At the r²SCAN+rVV10 level, the etch step (*Si)3Si• + SF4(g) → (*Si)3SiF + SF3(g) (the dangling bond taking F from SF4) on Si(111) whose top-layer Si atoms each carry one F (1.15 nm² cell) (remark: this method missed its lab check on barriers; semilocal DFT tends to lower or remove radicals' barriers) shows an Ea from the adsorbed state of 0.15 eV, a TS energy relative to separated reactants of -0.21 eV, an ETS − E_products(ads) of 1.55 eV and a largest cumulative energy rise from any state to a later one on the reaction and desorption pathway of 0.16 eV.

According to HSE06 on r²SCAN+rVV10 geometries, the rutile polymorph of TiO2 ((100) film at +1% biaxial strain, space group C2/m) (remark: not checked against measurements; its symmetry isn't settled) has a calculated band gap Eg of 3.40 eV.

According to ωB97X-D3(BJ), gaseous SeS⁺ (doublet, cation of: selenium monosulfide) has a Hirshfeld charge on Se of 0.60 e, a Hirshfeld charge on S of 0.40 e, a Hirshfeld spin density on Se of 0.54 and a Hirshfeld spin density on S of 0.46.

According to harmonic transition-state theory on RPBE//rev-vdW-DF2, the reaction CoCl* + H* → Co* + HCl* on Co/Si-terminated CoSi(100) (remark: the saddle is mainly another motion than the bond's breaking) has a log10 of the forward rate coefficient in s⁻¹ per surface site at 200 °C, for unit coverages of the reactants of -3.7, a log10 of the forward rate coefficient in s⁻¹ per surface site at 300 °C, for unit coverages of the reactants of -0.5, a log10 of the forward rate coefficient in s⁻¹ per surface site at 400 °C, for unit coverages of the reactants of 1.7 and a log10(k_rev/s⁻¹) at 300 °C, per site at unit coverages of 12.7.

At the PBEsol ΔSCF on r²SCAN+rVV10 geometries level, an N atom (bonded to 2 H, and to Si of the surface) of intact adsorbed NH2 on clean NiSi(010) (Pnma setting, b the shortest axis) (coverage 0.89 per nm²) (remark: its lab check passed, but had no case like this; the thin slab distorts; the surface is metastable, as it has a lower form) shows a N 1s binding energy (referenced to the Fermi level, calibrated to one measured line) of 397.95 eV.

According to transition-state theory on r²SCAN+rVV10, the reaction O-H* + MoO2Cl2 → O-MoO2Cl* + HCl at a full inhibitor layer of bis(dimethylamino)dimethylsilane (bound by SiMe2(NMe2)2 + H* → SiC4H12N* + C2H7N; 2.1 per nm²), less one molecule per cell, on non-crystalline SiO2 with 4.1 surface OH groups per square nanometer (1.45 nm² cell, gas at 10 Pa) (remark: not checked against measurements; one patch of a glass that a learned potential made; the reference layer relaxed to a lower form; the slab has a lower form; with estimated vibrations) has an Arrhenius activation energy for desorption of the gaseous product at 400 °C of 0.35 eV, a log10 of the pre-exponential of the product desorption step in s⁻¹ at 400 °C of 15.7 and a log10 of the desorption rate constant of the gaseous product in s⁻¹ at 400 °C of 13.1.

According to r²SCAN+rVV10, the removal of one surface atom as Ti(g) on initially bare TiN(100), after replacing 11.2 N per nm² by 2 O each (0.71 nm² cell) (remark: not checked against measurements; a rebuilt layer, which a real surface needn't reach; an upper bound) has a ΔE_removal at the most favorable site found, with any ligands drawn from the surface of 7.89 eV.

According to CCSD(T)//ωB97X-D3(BJ), the dissociation of an isolated YFCl2 molecule into YFCl and Cl⁻ upon capture of a free electron (remark: not checked against measurements) has a thermodynamic energy threshold E_thr at 0 K of 1.76 eV.